Computed values

WC predicts that rhombohedral TaW₂N₃ (R32) (remark: doubtful: it includes the strain energy of another functional's geometry) has an alloy formation enthalpy from the P6̄m2 parent compounds WN and TaN of -4.964 meV per atom.